Calculated properties

compound & space group & functional & density of states within about 0.4 eV of the Fermi level [states/eV per atom] \\
\hline
CoSiTa & No. 62 & v2-sregTM & 0.431 \\